Q: What does harmonic transition-state theory on optB88-vdW//rev-vdW-DF2 give for the elementary step CH3OH* + Cl* ⟶ CH3O* + HCl* on Cl-precovered Rh(111) at 6.0 Cl per nm² (surface cell area 1.01 nm²) (remark: the same calculation in rev-vdW-DF2 missed its lab check on clean surfaces' barriers)?
A: The log10 of the forward rate constant in s⁻¹ at 200 °C, per site at unit coverages is -2.2, the log10 of the forward rate constant in s⁻¹ at 300 °C, per site at unit coverages is 0.5, the log10 of the forward rate constant in s⁻¹ at 400 °C, per site at unit coverages is 2.5 and the log10 of the backward rate constant in site⁻¹ s⁻¹ at 300 °C and unit coverages is 9.0.

Task: estimate the rev-vdW-DF2//r2SCAN+rVV10 result for the reaction O-SiH(NMe2)2* + N2O → O-Si(NMe2)2(OH)* + N2 (oxidant's insertion; following O-H* + SiH(NMe2)3 → O-SiH(NMe2)2* + HNMe2; the grafted Si is bonded to one O of the surface) on α-cristobalite SiO2(101) with 4.9 single silanols per nm² (1.63 nm² cell) (remark: not checked against measurements).
Answer: transition-state energy relative to the adsorbed state 1.91 eV, ΔE‡ measured from the infinitely separated reactants 1.62 eV, energy barrier of the reverse surface reaction, from adsorbed products 5.41 eV and overall activation energy, largest rise from any state to a later one, with desorption included 1.91 eV